First-principles data

Q: What does PET-OMat-S (machine-learned potential) give for the Pd-Ni-Zn compound Pd3NiZn2 (Cmmm, #65)?
A: The arithmetic mean of the Voigt and Reuss shear moduli is 33.40 GPa, the Young's modulus (Voigt–Reuss–Hill average) is 93.32 GPa, the VRH Poisson's ratio is 0.397, the isotropic aggregate V_P is 4.401 km s⁻¹, the speed of sound (shear waves, polycrystal) is 1.820 km s⁻¹ and the elastic Debye temperature θ_D is 254.6 K.

Q: What does PET-MAD-S 1.6 (machine-learned potential) give for Sn4PSe3 (I4/mmm, #139)?
A: The arithmetic mean of the Voigt and Reuss shear moduli is 28.20 GPa, the Young's modulus (Voigt–Reuss–Hill average) is 72.64 GPa, the elastic constant C11 is 125.3 GPa, the elastic constant C12 is 27.31 GPa, the elastic constant C13 is 24.23 GPa and the elastic constant C33 is 112.7 GPa.